{"compound": "V3O7", "space_group": "I212121", "method": "r2SCAN+U", "net magnetization [μB per atom]": 0.00}
{"compound": "Ti2SnO6", "space_group": "P-31m", "method": "DFT (PBEsol)", "net magnetization [μB per atom]": 0.00}
{"compound": "Y2Cu5Be2Al3 intermetallic", "space_group": "No. 59", "method": "r2SCAN meta-GGA", "net magnetization [μB per atom]": 0.00}
{"compound": "Li3 S1 Si1", "space_group": "No. 166", "method": "r2SCANh", "net magnetization [μB per atom]": 0.00}
{"compound": "Al1 Be2 Cu1 Mg4 Te20 Zn12", "space_group": "No. 82", "method": "r2SCAN meta-GGA", "net magnetization [μB per atom]": 0.00}
{"compound": "B1 Be4 N1 O4", "space_group": "No. 160", "method": "r2SCAN meta-GGA", "net magnetization [μB per atom]": 0.00}
{"compound": "TlBa4Mo5O20", "space_group": "I41/a", "method": "r2SCAN+U", "net magnetization [μB per atom]": 0.00}
{"compound": "La2Ir", "space_group": "P-3m1", "method": "r2SCAN meta-GGA", "net magnetization [μB per atom]": 0.00}
{"compound": "strontium phosphide (Sr3P2)", "space_group": "No. 206", "method": "r2SCAN meta-GGA", "net magnetization [μB per atom]": 0.00}
{"compound": "Ti5V2B6C3", "space_group": "Cmmm", "method": "r2SCAN meta-GGA", "net magnetization [μB per atom]": 0.00}
{"compound": "nickel aluminum chromium oxide (NiAlCrO4)", "space_group": "No. 74", "method": "r2SCAN+U", "net magnetization [μB per atom]": 0.00}
{"compound": "silver niobium oxide (AgNbO3)", "space_group": "No. 161", "method": "r2SCAN meta-GGA", "net magnetization [μB per atom]": 0.00}
{"compound": "Th3Al2C", "space_group": "I4/mmm", "method": "r2SCAN meta-GGA", "net magnetization [μB per atom]": 0.00}
{"compound": "O40 Sb1 Ta1 Ti12 Zr6", "space_group": "No. 3", "method": "r2SCAN meta-GGA", "net magnetization [μB per atom]": 0.00}
{"compound": "ZrWSi", "space_group": "P4/nmm", "method": "r2SCAN meta-GGA", "net magnetization [μB per atom]": 0.00}
{"compound": "Al1 As2 Cs1 Li4 S1", "space_group": "No. 64", "method": "r2SCAN+rVV10", "net magnetization [μB per atom]": 0.00}
{"compound": "KTi2W3In2 intermetallic", "space_group": "No. 129", "method": "r2SCAN+rVV10", "net magnetization [μB per atom]": 0.00}
{"compound": "rubidium scandium sulfide (RbSc4S6)", "space_group": "No. 12", "method": "r2SCAN meta-GGA", "net magnetization [μB per atom]": 0.00}
{"compound": "NaHfTaV2Ge2O", "space_group": "P4/nmm", "method": "r2SCAN meta-GGA", "net magnetization [μB per atom]": 0.00}
{"compound": "zirconium germanide (Zr5Ge4)", "space_group": "No. 14", "method": "r2SCAN meta-GGA", "net magnetization [μB per atom]": 0.00}
{"compound": "TlCdB5O10", "space_group": "P21/c", "method": "r2SCAN meta-GGA", "net magnetization [μB per atom]": 0.00}
{"compound": "Hg3Si4O8", "space_group": "R-3m", "method": "HSE06 hybrid DFT", "net magnetization [μB per atom]": 0.00}
{"compound": "Fe3Ga2 intermetallic", "space_group": "No. 139", "method": "r2SCAN meta-GGA", "net magnetization [μB per atom]": 1.50}
{"compound": "iron nickel aluminum boride (Fe4Ni18AlB6)", "space_group": "No. 44", "method": "r2SCAN meta-GGA", "remark": "the magnetic order is undecided", "net magnetization [μB per atom]": 0.50}